{"formula": "HfNb5C4", "sg": "C2/m", "case": "(100) surface, 6.6 Å film", "xc": "HSE06", "calculated VBM–CBM gap [eV]": 0.0}
{"formula": "NbMo2(001)", "sg": "I4/mmm", "case": "14.3 Å thick", "xc": "LDA", "calculated VBM–CBM gap [eV]": 0.0}
{"formula": "Sr2SiO4 (strontium orthosilicate)", "sg": "Fddd", "case": "(001) facet, 12.9 Å thick", "xc": "HSE06", "calculated VBM–CBM gap [eV]": 5.0}
{"formula": "Sr3Cu2Ge3(010)", "sg": "Cmcm", "case": "11.4 Å thick", "xc": "WC", "calculated VBM–CBM gap [eV]": 0.0}
{"formula": "WO3 (tungsten trioxide)", "sg": "R-3c", "xc": "r2SCAN", "calculated VBM–CBM gap [eV]": 1.3, "experiment": "WO3 (P21/c): band gap = 2.6 eV (bulk)"}
{"formula": "Nb4CrSi3(101)", "sg": "I4/mcm", "case": "10.9 Å thick", "xc": "WC", "calculated VBM–CBM gap [eV]": 0.0}
{"formula": "RuAl3", "sg": "P42/mnm", "xc": "r²SCAN-L", "calculated VBM–CBM gap [eV]": 0.3}
{"formula": "BaSrCdPBi", "sg": "Cmc21", "case": "(010) surface, 17.0 Å film", "xc": "HISS", "calculated VBM–CBM gap [eV]": 0.4}
{"formula": "SrLa4Ag5", "case": "(110)-cut slab, t ≈ 8 Å, outermost Ag atoms replaced with Au", "xc": "PBEsol", "calculated VBM–CBM gap [eV]": 0.0}
{"formula": "ordered ZnTe0.25S0.75", "sg": "P-43m", "xc": "WC", "calculated VBM–CBM gap [eV]": 1.2}
{"formula": "Ti3Se2S3Te", "sg": "P1", "xc": "r²SCAN+D3(BJ)", "calculated VBM–CBM gap [eV]": 0.0}
{"formula": "LiPoO2Br", "sg": "P21/m", "xc": "HSEsol", "calculated VBM–CBM gap [eV]": 4.3}
{"formula": "Ti3Ir2Pt", "sg": "P4/mmm", "xc": "SOGGA", "calculated VBM–CBM gap [eV]": 0.0}
{"formula": "Mo4ReS8Se2", "sg": "Cm", "case": "sheet, 1 layer", "xc": "HSE03", "calculated VBM–CBM gap [eV]": 0.0}
{"formula": "MgCdHgS3(010)", "sg": "Imm2", "case": "10.3 Å thick", "xc": "r²SCAN+rVV10+SOC", "calculated VBM–CBM gap [eV]": 1.8}
{"formula": "Y8Zn2In(110)", "sg": "C2/m", "case": "14.4 Å thick", "xc": "r2SCAN", "calculated VBM–CBM gap [eV]": 0.0}
{"formula": "Rh4Pt5Zn", "sg": "P4/mmm", "case": "(110) surface, 5.8 Å film", "xc": "TM", "calculated VBM–CBM gap [eV]": 0.0}
{"formula": "CsAlTe2(100)", "sg": "I4/mcm", "case": "9.0 Å thick", "xc": "HSE06", "calculated VBM–CBM gap [eV]": 3.2}
{"formula": "Sc3Zr", "case": "(0001)-cut slab, t ≈ 8 Å, outermost Sc atoms replaced with Hf", "xc": "PBEsol", "calculated VBM–CBM gap [eV]": 0.0}
{"formula": "Sc3RhGa2(110)", "sg": "P4/mmm", "case": "4.6 Å thick", "xc": "HSE06", "calculated VBM–CBM gap [eV]": 0.0}
{"formula": "RhNi4(110)", "sg": "I4/m", "case": "4.0 Å thick", "xc": "HSE06", "calculated VBM–CBM gap [eV]": 0.0}
{"formula": "GeSiO4", "sg": "Cmmm", "case": "(010) surface, 9.2 Å film", "xc": "HSE06", "calculated VBM–CBM gap [eV]": 4.1}
{"formula": "ZrIn2(001)", "sg": "I41/amd", "case": "20.3 Å thick", "xc": "r²SCAN+SOC", "calculated VBM–CBM gap [eV]": 0.0}
{"formula": "Ga2PSb", "sg": "I-42d", "case": "(110) surface, 12.3 Å film", "xc": "HSE06", "calculated VBM–CBM gap [eV]": 1.4}
{"formula": "TiIrO4", "case": "(110) film, about 9 Å thick ({100} on the underlying tetragonal axes), with Se for the outermost O", "xc": "HSE06", "calculated VBM–CBM gap [eV]": 0.0}
{"formula": "PdNi2B", "sg": "Cmcm", "xc": "HSE06", "remark": "doubtful: it relaxed to a cell whose proportions differ from the given one's by over 8%", "calculated VBM–CBM gap [eV]": 0.0}
{"formula": "HfSbS4", "sg": "C2/m", "case": "ultrathin sheet, 1L", "xc": "rVV10", "calculated VBM–CBM gap [eV]": 0.0}
{"formula": "Hf2Rh6C", "sg": "Fm-3m", "xc": "HSE06", "calculated VBM–CBM gap [eV]": 0.0}
{"formula": "Zr6N2O(001)", "sg": "Pnnm", "case": "4.9 Å thick", "xc": "r2SCAN", "calculated VBM–CBM gap [eV]": 0.0}
{"formula": "Ta2Ti3C5", "sg": "Immm", "xc": "HSE06", "calculated VBM–CBM gap [eV]": 0.0}
{"formula": "AcLaS4", "sg": "Cm", "case": "(010) surface, 12.9 Å film", "xc": "HSE06", "calculated VBM–CBM gap [eV]": 2.7}
{"formula": "W5Ir4Ni", "sg": "P4/mmm", "case": "(110) surface, 7.7 Å film", "xc": "LDA", "calculated VBM–CBM gap [eV]": 0.0}